Calculated properties

r2SCAN+rVV10 run on triclinic C18H36N8O8S2 in P-1 finished: volume = 8.5 Å³ per atom
r2SCAN run on monoclinic HoLi3Se6Tb2 in C2/m finished: volume = 23.2 Å³ per atom